Calculated properties

DFT (r2SCAN) run on Mg3CuGa2 (Ibam, no. 72) finished: nearest neighbours (Cu–Ga) = 2.55 Å, nearest neighbours (Mg–Cu) = 2.72 Å, nearest neighbours (Mg–Ga) = 2.78 Å
r2SCAN+rVV10 run on KMg2Cd2As3 (R-3m, no. 166) finished: nearest neighbours (Mg–As) = 2.59 Å, nearest neighbours (Cd–As) = 2.62 Å, nearest neighbours (K–As) = 3.38 Å
r2SCAN+U run on Ba4NpTa3O12 (Im-3m) finished: nearest neighbours (Ta–O) = 1.98 Å, nearest neighbours (Np–O) = 2.21 Å, nearest neighbours (Ba–O) = 2.96 Å
r2SCAN+rVV10 run on CeAgBr6 (P-1, no. 2) finished: nearest neighbours (Ag–Br) = 2.62 Å, nearest neighbours (Ce–Br) = 2.72 Å
DFT (r2SCAN) run on Na2Si3O7·H2O (P2_1/c, no. 14) finished: nearest neighbours (H–O) = 0.96 Å, nearest neighbours (Si–O) = 1.57 Å, nearest neighbours (Na–O) = 2.31 Å
DFT (r2SCAN) run on Th3Ni3Sn4 (I-43d) finished: nearest neighbours (Ni–Sn) = 2.67 Å, nearest neighbours (Th–Ni) = 2.96 Å
DFT (r2SCAN) run on Na5NbO5 (C2/c, no. 15) finished: nearest neighbours (Nb–O) = 1.89 Å, nearest neighbours (Na–O) = 2.27 Å
DFT (r2SCAN) run on Ba2PdAg2 (C2/m, no. 12) finished: nearest neighbours (Pd–Ag) = 2.76 Å, nearest neighbours (Ba–Pd) = 3.27 Å
DFT (r2SCAN) run on Sc2MgN (Cmcm, no. 63) finished: nearest neighbours (Sc–N) = 2.20 Å, nearest neighbours (Mg–Mg) = 2.82 Å
DFT (r2SCAN) run on SrSn(AsO4)2 (P-3, no. 147) finished: nearest neighbours (As–O) = 1.65 Å, nearest neighbours (Sn–O) = 2.04 Å, nearest neighbours (Sr–O) = 2.91 Å
r2SCAN+rVV10 run on RbLaP2S6 (P21/c) finished: nearest neighbours (P–S) = 2.00 Å, nearest neighbours (La–S) = 3.00 Å, nearest neighbours (Rb–S) = 3.30 Å
DFT (r2SCAN) run on Ba2Mg12In5 (R-3m, no. 166) finished: nearest neighbours (In–In) = 2.92 Å, nearest neighbours (Mg–In) = 3.01 Å, nearest neighbours (Mg–Mg) = 3.06 Å, nearest neighbours (Ba–In) = 3.57 Å